crystal & space group & system & experiment & functional & result \\
\hline
In$_2$S$_3$ & Imm2, orthorhombic & uniaxial strain ε = +2% along [100] & In2S3 (β, I41/amd): electron mobility 17.6 cm²/(V s) (298 K, n-type, highest reported value) & PBEsol on HSE06 bands + spin-orbit coupling & spherically averaged electron mobility μ$_n$ (300 K) 169.6 cm²/(V s); electron mobility parallel to the applied stress at 300 K 152.2 cm²/(V s); average electron mobility perpendicular to the stress at 300 K 178.2 cm²/(V s) \\
Pb$_3$SnS$_4$ & C2/m, monoclinic & biaxial ε$_∥$ = -0.75%, (001) plane & - & r2SCAN+SOC & strain-induced change in total energy 0.911 meV/atom; ⟨σ$_∥$⟩ (tension positive) -0.779 GPa \\